First-principles data

1. cubic BeZnB (space group F-43m, no. 216): AM05 ΔHf 0.28 eV atom⁻¹
2. Nd2BiO2 (space group I4/mmm): r2SCAN ΔHf -2.61 eV atom⁻¹
3. tetragonal NiPdAu2Sn8 (space group I4/mmm, no. 139): PBEsol ΔHf -0.23 eV atom⁻¹
4. rhombohedral Ag2Ni3Sn2 (space group R-3m, no. 166): r2SCAN ΔHf 0.00 eV atom⁻¹